{"compound": "low-density non-crystalline InGaZnO4 (mass density 5.24 g/cm³)", "system": "O atom (neighbours Ga at 1.82 Å (which has 5 O), Ga at 1.92 Å (4 O), Zn at 1.97 Å (4 O); 2.48 Å from the defect) at interstitial H (charge -1; as H on metal; nearest metals Ga at 1.6 Å, In at 2.0 Å, Ga at 2.9 Å, Ga at 3.1 Å and Ga at 3.1 Å)", "method": "r²SCAN", "remark": "such values missed their lab check; a learned potential made the glass; usually not the lowest form at this charge; the sign means little, as η is near 1", "¹⁷O NMR quadrupolar coupling parameter C_Q [MHz]": 5.34, "asymmetry parameter η of the electric field gradient tensor": 0.91}
{"compound": "amorphous SiO2 with 4.1 OH per nm²", "system": "pinacolborane adsorbed, 1.45 nm² cell, gas at 10 Pa", "method": "transition-state theory on rev-vdW-DF2//r²SCAN+rVV10", "remark": "not checked against measurements; one patch of a glass that a learned potential made; the slab has a lower form", "log10 θ_mol,eq (fractional, non-reactive) at 250 °C": -4.6}